Calculated properties

BaBOF3 (P21/c), Si substituting for B, 1 out of 8 / HSE06 / lattice constant a: 4.757 Å / unit cell dimension b: 15.71 Å / length of lattice vector c: 4.447 Å / ⟨dNN⟩ (dopant site, 4-fold coordination): 1.677 Å / relative change in volume per atom: 3.353 %
Pt3SSe3Te2 (Cm) / PBEsol / lattice constant a: 19.86 Å / unit cell dimension b: 3.826 Å / length of lattice vector c: 4.974 Å / density: 9.752 g cm⁻³ / ⟨dNN⟩: 2.516 Å / cell angle beta (conventional cell): 90.73 deg